Computed values

Compound & Symmetry & Method & Remark & Result & lab value \\
\hline
Br6MgPbRb2 & P21/c, monoclinic & r2SCAN+rVV10 & - & computed min. direct gap 3.94 eV; computed band gap with SOC 3.12 eV & - \\
Fr2Na3Cl5 & Immm & HSE & - & computed min. direct gap 5.56 eV; computed band gap with SOC 5.47 eV; computed minimum direct band gap with spin-orbit coupling 5.47 eV & - \\
MoO5P & P-1, triclinic & HSE & - & computed min. direct gap 2.32 eV & - \\
Ni(NH3)2Br2 & C2/m & r2SCAN+U+rVV10 & - & computed min. direct gap 2.88 eV & - \\
Cu2F8KTb & I422, tetragonal & HSE & 4f levels left out & computed min. direct gap 5.64 eV & - \\
MgZnS2 & P-4m2 & GW (G0W0@r2SCAN) & - & computed min. direct gap 4.49 eV; QP renormalization factor Z_VBM 0.78; quasi-particle pole strength at the conduction band bottom 0.82; computed band gap with SOC 4.46 eV; computed minimum direct band gap with spin-orbit coupling 4.46 eV & - \\
Ag5BiTe4 & Pmmn & HSE & - & computed min. direct gap 0.66 eV; computed band gap with SOC 0.35 eV; computed minimum direct band gap with spin-orbit coupling 0.63 eV & - \\
Ag2MgS4Si & I-42m, tetragonal & GW (G0W0@r2SCAN) & - & computed min. direct gap 3.01 eV; QP renormalization factor Z_VBM 0.77; quasi-particle pole strength at the conduction band bottom 0.81; computed band gap with SOC 2.95 eV; computed minimum direct band gap with spin-orbit coupling 2.98 eV & - \\
CsMoO7P2 & P21/c, monoclinic & HSE & - & computed min. direct gap 4.11 eV & - \\
NiO6OsSr & P312, trigonal & HSE & - & computed min. direct gap 1.23 eV & - \\
As6Ba3Th2Zr & C2/m, monoclinic & r2SCAN+rVV10 & - & computed min. direct gap 0.54 eV; computed band gap with SOC 0.07 eV & - \\
strontium tetrafluoroborate & C2/m, monoclinic & r²SCAN & - & computed min. direct gap 9.45 eV & - \\
cobalt phosphoselenide & Pbca, orthorhombic & HSE & - & computed min. direct gap 1.79 eV; computed band gap with SOC 1.47 eV & - \\
Rb2Ir3NbO12 & C2 & HSE & - & computed min. direct gap 0.56 eV & - \\
Cs2I6NaYb & Fm-3m, cubic & HSE & - & computed min. direct gap 1.46 eV & - \\
C10H32CoN6O16S2 & P-1, triclinic & HSE & - & computed min. direct gap 3.57 eV & - \\
calcium copper oxychloride & I4/mmm, tetragonal & r2SCAN+U & - & computed min. direct gap 2.11 eV & - \\
GaInSe3 & Cc, monoclinic & HSE & - & computed min. direct gap 1.76 eV; computed band gap with SOC 1.72 eV & - \\
MnNa6Se4 & P63mc, hexagonal & r2SCAN+rVV10 & - & computed min. direct gap 2.06 eV & - \\
Zr2O(AsO4)2 & Cmce & HSE & - & computed min. direct gap 6.20 eV; computed band gap with SOC 6.20 eV & - \\
H5Li2Mn & Pmn21, orthorhombic & r²SCAN & - & computed min. direct gap 0.58 eV & - \\
cadmium indium sulfide & Fd-3m, cubic & HSE & - & computed min. direct gap 2.34 eV; computed band gap with SOC 2.21 eV & smallest direct gap = 2.5 eV (300 K, reflectivity), band gap = 2.21 eV (300 K, indirect, reflectivity) \\
Ge19P4Br4 & P-43n & HSE & - & computed min. direct gap 2.36 eV; computed band gap with SOC 2.23 eV & - \\
C4H14F6N8S2Si & P-1, triclinic & r2SCAN+rVV10 & - & computed min. direct gap 3.52 eV & - \\
O6SbSnV & P42nm, tetragonal & HSE & - & computed min. direct gap 2.50 eV; computed band gap with SOC 2.50 eV & - \\
Br8Hg2KMn & P-1, triclinic & HSE & - & computed min. direct gap 1.40 eV; computed band gap with SOC 1.15 eV & - \\
EuF6LaNa & P3, trigonal & HSE & - & computed min. direct gap 3.22 eV & - \\
C4H9CuNO3 & P21/c, monoclinic & r2SCAN+rVV10 & - & computed min. direct gap 1.86 eV & - \\
CrGeLiS3 & P21/m, monoclinic & HSE & - & computed min. direct gap 1.79 eV & - \\
C8H12N2NiO4S & Pmc21, orthorhombic & HSE & - & computed min. direct gap 4.99 eV & - \\
β-magnesium silicide & - & GW (G0W0@r2SCAN) & - & computed min. direct gap 2.68 eV; QP renormalization factor Z_VBM 0.75; quasi-particle pole strength at the conduction band bottom 0.77 & smallest direct gap = 2.1 eV (fluorite, Γ15 to Γ1 transition, from optical spectra) \\
C10H10CoI & Cmcm, orthorhombic & HSE & - & computed min. direct gap 2.82 eV; computed band gap with SOC 2.55 eV; computed minimum direct band gap with spin-orbit coupling 2.55 eV & - \\